SrGeF in R-3m by DFT (r2SCAN) → m<sub>e</sub>* 0.09 m_0
Ti<sub>4</sub>NbCo<sub>3</sub> in P4/mmm, #123 by DFT (PBEsol) → bulk modulus K 149 GPa
TaRu3Co2 in P-6m2 by SevenNet-0 (machine-learned potential) → Hill-averaged shear modulus G<sub>H</sub> 32.38 GPa, Hill Young's modulus E<sub>H</sub> 92.15 GPa, elastic stiffness constant C<sub>11</sub> 231.1 GPa, elastic stiffness constant C<sub>12</sub> 198.1 GPa, elastic stiffness constant C<sub>13</sub> 152.5 GPa, elastic stiffness constant C<sub>33</sub> 325.3 GPa
ZnIn<sub>2</sub>SiN<sub>4</sub> in I-42m, #121 by hybrid DFT (HSE06) → computed bandgap 2.1 eV
FrK<sub>3</sub>I<sub>4</sub> in Cmmm, #65 by hybrid DFT (HSE06) → lowest Γ-point phonon frequency excluding acoustic modes (imaginary reported as negative) 25.13 cm⁻¹
MgHfPt<sub>4</sub>Zn<sub>2</sub> in P4/mmm, #123 by hybrid DFT (HSE06) → computed bandgap 0.0 eV
Pd<sub>2</sub>PtAl in P4/mmm, #123 by hybrid DFT (HSE06) → mean atomic volume 14 Å3/atom
Ca3SbIBr2 in #123 by DFT (PBEsol) → elastic stiffness constant C<sub>13</sub> 10.13 GPa, elastic stiffness constant C<sub>33</sub> 81.04 GPa, elastic stiffness constant C<sub>44</sub> 14.15 GPa, Voigt-Reuss-Hill Poisson ratio ν<sub>VRH</sub> 0.243, longitudinal wave velocity of the polycrystalline aggregate 3.905 km s⁻¹, aggregate shear-wave velocity V<sub>S</sub> 2.276 km s⁻¹
CaMg<sub>2</sub>VO<sub>4</sub> in Cmmm, #65 by MS2 (remark: not the ground state; doubtful: it includes the strain energy of another functional's geometry) → formation energy from the elements -2.7 eV atom⁻¹
2H-AuAlO<sub>2</sub> in P6<sub>3</sub>/mmc, #194 by hybrid DFT (HSE06) → computed bandgap 1.8 eV
Ge<sub>3</sub>Pb<sub>5</sub> in P-43m, #215 by DFT (PBEsol) → computed bandgap 0.0 eV
MgIn<sub>2</sub>GeN<sub>4</sub> in I-42m, #121 by AM05 → computed lowest direct bandgap 0.892 eV
ordered Mg<sub>0.2</sub>Cd<sub>0.6</sub>Hg<sub>0.2</sub>Se<sub>0.2</sub>Te<sub>0.8</sub> in Cm, #8 by PET-OMAD-S (machine-learned potential) → aggregate shear-wave velocity V<sub>S</sub> 1.472 km s⁻¹, elastic-constant Debye temperature T<sub>D</sub> 153.9 K
Sc<sub>3</sub>BrCl<sub>2</sub>I<sub>6</sub> in Cm, #8 by rVV10 → formation energy from the elements -1.6 eV atom⁻¹
InGa<sub>2</sub>P<sub>3</sub> in I-4m2, #119, (001)-plane biaxial strain: +2.4% by PET-OMat-S (machine-learned potential) → mean atomic volume 23 Å3/atom
Ba<sub>2</sub>Sr<sub>2</sub>O<sub>3</sub> in Cmm2, #35 by vdW-DF-C09 → Hill-averaged shear modulus G<sub>H</sub> 9.52 GPa, Hill Young's modulus E<sub>H</sub> 26.67 GPa, highest Γ-point phonon frequency of the simulation cell 367.7 cm⁻¹, enthalpy of mixing ΔH<sub>mix</sub> from the P-43m end members Ba<sub>4</sub>O<sub>3</sub> and Sr<sub>4</sub>O<sub>3</sub> 7.340 meV/atom, Voigt-Reuss-Hill Poisson ratio ν<sub>VRH</sub> 0.400, longitudinal wave velocity of the polycrystalline aggregate 3.672 km s⁻¹